[HSE06 hybrid DFT] substitutional As on a threefold-coordinated Si site with three C neighbors near the 4H-SiC/SiO2 interface (polar faces), at a depth of 0.8 Å in 4H-SiC, measured from interface 1 between its Si face (0001) and SiO2 (remark: one site in one model; this method missed its lab check): isotropic As-75 hyperfine coupling of the atom with the most spin (charge state +1) = 1043.7 MHz